{"formula": "sublimation Mn2(C7H12N3)2(C5H5)2(s) → Mn2(C7H12N3)2(C5H5)2(g) (C7H12N3 has SMILES C1CN=C2[N-]CCCN2C1)", "case": "molecular crystal, space group P-1, 1 formula unit per primitive cell", "xc": "rev-vdW-DF2", "remark": "this method missed its lab check on differences between like compounds; the crystal's bond lengths may be wrong, to judge by measurements", "ΔZPVE (solid → vapor) [kJ/mol]": -5.9}